Simulation summary

r²SCAN+rVV10 predicts that 4-layer GaS in the AbbA-BaaB-AbbA-BaaB stacking order (anion positions in capital letters, lowest atomic plane first) (remark: not checked against measurements) has an interlayer binding energy per interface of 15.62 meV/Å^2, an electrostatic potential jump from the vacuum below to the vacuum above of 0.0 mV and a 2D polarization Pz (+z upward, normal to the layers) of 0.000 pC/m.
optB86b-vdW predicts that a MoSe2/WSe2/MoSe2 trilayer with AbA CaC AcA stacking (bottom to top) (registry given bottom first, anions in caps, strained to a shared lattice constant a) (remark: not checked against measurements; sensitive to the choice of valence shells) has an interlayer binding energy per interface of 25.06 meV/Å^2.
DFT-LDA predicts that the ZrSSe/SnS2 heterobilayer (ZrSSe on top, ordered S-Zr-Se from the bottom) under interlayer sliding from AbC AbC to AbC BcA stacking (registry given bottom first, anions in caps, strained to a shared lattice constant a) (remark: not checked against measurements; the LDA lacks long-range dispersion) has an interlayer binding energy in AbC AbC stacking of 12.05 meV/Å^2.
optB86b-vdW gives a bilayer of HfSSe (S-Hf-Se from the bottom) on SnS2 sliding from AbC AbC to AbC BcA stacking (sites lettered from the bottom, anions in capitals, strained to a common lattice) (remark: not checked against measurements; sensitive to the choice of valence shells) an interlayer binding energy in AbC AbC stacking of 20.84 meV/Å^2, an energy barrier for sliding out of AbC AbC stacking of 23.79 meV per unit cell, a sliding barrier normalized by interface area, out of AbC AbC stacking of 2.040 meV/Å^2, a sliding barrier out of AbC BcA stacking of 6.90 meV per unit cell and a maximum interlayer shear stress for sliding out of AbC AbC stacking of 412 MPa.
optB86b-vdW gives a 4-layer stack of H-MoTe2 in AbA CaC AbA BcB stacking (anion positions in capital letters, lowest atomic plane first) (remark: not checked against measurements; sensitive to the choice of valence shells) an interlayer binding energy per interface of 24.87 meV/Å^2.
optB86b-vdW gives a bilayer of PtSSe (Se-Pt-S from the bottom) on HfS2 sliding from AbC AbC to AbC BcA stacking (sites lettered from the bottom, anions in capitals, strained to a common lattice) (remark: not checked against measurements; sensitive to the choice of valence shells) an interlayer binding energy in AbC AbC stacking of 22.04 meV/Å^2, an energy barrier for sliding out of AbC AbC stacking of 24.81 meV per unit cell, a sliding barrier normalized by interface area, out of AbC AbC stacking of 2.188 meV/Å^2, a sliding barrier out of AbC BcA stacking of 7.79 meV per unit cell and a maximum interlayer shear stress for sliding out of AbC AbC stacking of 472 MPa.